{"formula": "LaPtGe3", "sg": "I4mm, tetragonal", "case": "-1.5% [001] uniaxial strain", "xc": "r²SCAN", "density of states within about 0.2 eV of the Fermi energy [states/eV per atom]": 0.263, "elastic strain energy [meV/atom]": 1.862, "uniaxial stress σ (positive in tension) [GPa]": -1.948}
{"formula": "Ba3CdTa2O9", "sg": "P-3m1", "xc": "GW (G0W0@r2SCAN)", "calculated band-gap energy [eV]": 5.32}
{"formula": "VS2", "sg": "Pa-3", "case": "on the lattice of MnS2", "xc": "HSE", "largest local magnetic moment (spin contribution) [μB]": 2.350}
{"formula": "MgAg2SiSe4", "sg": "I-4", "xc": "r²SCAN", "volumetric mass density [g/cm3]": 4.824, "nearest-neighbor distance averaged over all atoms [Å]": 2.417, "unit-cell parameter a [Å]": 5.991, "cell length c [Å]": 11.20, "average distance from the Se site to the atoms in its nearest-neighbour shell [Å]": 2.287}
{"formula": "CsHO", "sg": "Cmc2_1, orthorhombic", "xc": "GGA-PBEsol", "static dielectric constant κ": 12.6}
{"formula": "OsRu3Se8", "sg": "R-3, rhombohedral", "xc": "r²SCAN", "VRH shear modulus G [GPa]": 106.6, "VRH Young's modulus [GPa]": 260.2, "highest zone-center phonon frequency of the computed cell [cm⁻¹]": 273.8, "energy of mixing ΔE_mix (reference states: RuSe2 and OsSe2, both in space group Pa-3) [meV/atom]": -0.967, "Poisson's ratio (Voigt–Reuss–Hill average)": 0.220, "aggregate compressional wave velocity V_P [km s⁻¹]": 5.822}
{"formula": "InGa3AsSb3", "sg": "Cm", "case": "at 6 GPa", "xc": "GGA-PBEsol", "lowest optical-branch frequency at the BZ center (negative for an imaginary mode) [cm⁻¹]": 42.03}
{"formula": "LaCuSb", "sg": "P6_3/mmc, hexagonal", "xc": "GGA-PBEsol", "remark": "without LO-TO splitting", "highest phonon wavenumber at q = 0 (without LO–TO splitting) [cm⁻¹]": 222}